Simulation summary

Sr₆AlGaO₂ (Fm-3m); MACE-MPA-0 (machine-learned potential) (remark: doubtful: the cell and its end members may not have kept one structure); energy of mixing from Sr3GaO and Sr3AlO in the Pm-3m structure -0.199 meV/atom